Crystal & Case & Functional & Bi–O distance to the 3 nearest O neighbors [Å] & Bi–O stretching force constant for the 3 nearest O neighbors [eV/Å²] & Bismuth–oxygen separation for the 4th to 6th closest neighbouring oxygen atoms [Å] & k$_{stretch}$(Bi–O) for the 4th–6th nearest O [eV/Å²] \\
\hline
corundum (Al$_2$O$_3$) & bismuth substitutional on aluminum, neutral & r2SCAN meta-GGA & 2.14 & 12.8 & 2.34 & 3.5 \\